Simulation summary

h-boron nitride, Si on the B site neighboring Mg on the B site, at the measured lattice, charge +1, spin 1/2, about C1 symmetry, nucleus: B with 3 N at 1.43 to 1.44 Å, 1.43 Å from the atom with the most spin / DD-PBE0 on HSE06 geometries / isotropic ¹¹B hyperfine coupling a -20.0 MHz / axial ¹¹B hyperfine coupling b (A∥ = a + 2b) 4.68 MHz / quadrupole coupling eQVzz/h of ¹¹B 3.75 MHz / net spin on the atom (in its Voronoi cell) 0.001 electrons